DFT results

[r2SCAN with HSE06 band edges] 4H-carborundum, Au interstitial (remark: a lower state may be missing; a charge may not be stable): no-phonon line energy for hole trapping by the defect in charge state 0 = 2.35 eV, lattice reorganization energy λ (h⁺ capture, initial q = 0) = 1.15 eV, luminescence band width at 300 K for capture of a hole by the defect with charge 0 = 0.63 eV